r2SCAN+rVV10 predicts that rock-salt SrS (space group No. 225) has a crystallographic density D<sub>x</sub> of 3.65 g cm⁻³ and a cohesive energy of 5.00 eV/atom. Measurements on it find a density of 3.7 g/cm³ (cubic, 288 K) and a cohesive energy of 226 kcal/mol, or 4.9 eV per atom (298 K).
DFT (LDA) predicts that a (10-10) slab of Nb<sub>5</sub>Ga<sub>4</sub> (space group No. 193) has a WF of 4.93 eV.
DFT (r2SCAN) predicts that a (110) slab of Zr<sub>4</sub>RuTe<sub>4</sub> (space group No. 87) has a WF of 3.42 eV.
r2SCAN, with HSE06's ε∞ predicts that Dy3CoO6 (space group Cmc21) has a highest optical phonon frequency for q → 0 including the nonanalytic term of 705 1/cm.
G0W0@r2SCAN (with r2SCAN's spin-orbit coupling added) predicts that chalcopyrite BeSiAs<sub>2</sub> (space group No. 122) has a theoretical lowest direct energy gap at the G0W0 level including spin–orbit interaction of 1.87 eV and a theoretical E<sub>g</sub>,dir − E<sub>g</sub> (G0W0+SOC) of 0.04 eV.
DFT (r2SCAN) gives Sc<sub>3</sub>Mn<sub>2</sub>Ga<sub>6</sub> (space group No. 62) a crystallographic density D<sub>x</sub> of 5.96 g cm⁻³, an energy above the convex hull of competing phases of 4 meV per atom, a cohesive energy of 3.76 eV/atom and a density of states at the Fermi energy of 0.44 per eV per atom.
r2SCAN+rVV10 predicts that Na<sub>2</sub>CdSnS<sub>4</sub> (space group No. 82) has a mean atomic volume of 25.8 Å³/atom.
DFT (r2SCAN) gives MgPt<sub>2</sub>Ge (space group No. 194) an E<sub>f</sub> of -0.65 eV/atom.
DFT (r2SCAN) gives Sc<sub>2</sub>SiO<sub>5</sub> (space group No. 15) a K<sub>0</sub> of 164 GPa.
hybrid DFT (HSE06) gives ErGaO3 (space group P63cm) (remark: 4f levels left out) a theoretical direct band gap of 4.79 eV and a theoretical SOC-corrected band gap of 4.72 eV.
HSEsol predicts that K<sub>3</sub>Tl<sub>3</sub>SnO<sub>8</sub> (space group No. 166) has a theoretical band gap of 2.41 eV.
HSE06, as a correction to r2SCAN+rVV10 predicts that the (001) surface of RbNdTe4 (space group P4/nbm, no. 125) (remark: 4f levels left out) has an ionisation energy calculated with HSE06 of 1.69 eV and a hybrid-functional (HSE06) electron affinity at the most stable facet of 0.91 eV.
DFT (r2SCAN) gives CaHfSi2O7 (space group C2) a net magnetization of 0.00 Bohr magnetons per atom.
r2SCAN+U gives Cu3ZnV4O14 (space group P1) a theoretical band gap of 1.33 eV.
DFT (r2SCAN) predicts that a (110) slab of HfMoN<sub>2</sub> (space group No. 62) has a WF of 3.64 eV.
r2SCAN+rVV10 gives a (101) slab of MgGeSb<sub>2</sub> (space group No. 122) a surface energy σ of 0.65 J/m².
DFT (r2SCAN) gives the (001) surface of FeB-type LaSi (space group Pnma) a surface energy σ of 0.93 J/m².
DFT (r2SCAN) gives a neutral Bi vacancy in BaAu2Bi2 (space group P21/m) (Bi-rich) an E<sub>f</sub> of 0.71 eV.
DFT (r2SCAN) predicts that a (10-11) slab of Li<sub>2</sub>Sr<sub>2</sub>Ni<sub>15</sub> (space group No. 166) has a WF of 3.35 eV.
DFT (r2SCAN) predicts that Zr5Ga2C3 (space group R-3m) has a net magnetization of 0.00 Bohr magnetons per atom.
DFT (r2SCAN) predicts that a neutral Ba vacancy in BaPd<sub>2</sub>Zn<sub>2</sub> (space group No. 70) (Ba-rich) has an E<sub>f</sub> of 2.97 eV.
DFT (r2SCAN) gives TlPO4 (space group Cmcm) a net magnetization of 0.00 Bohr magnetons per atom.
DFT (r2SCAN) predicts that RbRuS<sub>2</sub> (space group No. 15) has an E<sub>f</sub> of -0.80 eV/atom.
r2SCAN+D4 predicts that Sb<sub>3</sub>Se<sub>4</sub> (space group No. 166) has an E<sub>f</sub> of -0.17 eV/atom.
DFT (r2SCAN) gives PuAl<sub>2</sub>Ge (space group No. 123) a net magnetization of 0.00 Bohr magnetons per atom.
hybrid DFT (HSE06) predicts that β-Rb<sub>2</sub>CO<sub>3</sub> (space group No. 62) has a theoretical band gap of 5.03 eV.
DFT (r2SCAN) predicts that La<sub>6</sub>Pt<sub>2</sub>N (space group No. 14) has an E<sub>f</sub> of -0.95 eV/atom.
r2SCAN+U gives a (100) slab of rock-salt NiO an ionization potential (IP) of 5.23 eV. In the lab, NiO (Fm-3m) shows an ionisation energy of 5.4 eV.
hybrid DFT (HSE06) predicts that ZnBeO2 (space group Pna21) has a mean atomic volume of 9.0 Å³/atom.
r2SCAN+D4 gives BiAs (space group R3m) a K<sub>0</sub> of 44 GPa.
DFT (r2SCAN) predicts that the (210) surface of HfRuB2 (space group Pnma) has a WF of 4.42 eV.
DFT (r2SCAN) predicts that a (130) slab of Pd<sub>2</sub>Te (space group No. 36) has a WF of 4.78 eV.